{"compound": "NiPtAg2Cu4", "space_group": "P4/mmm", "system": "2 + 2 superlattice", "method": "SevenNet-0 (machine-learned potential)", "remark": "doubtful: it relaxed to a cell whose proportions differ from the given one's by over 8%", "formation energy from the elements [eV per atom]": 0.06}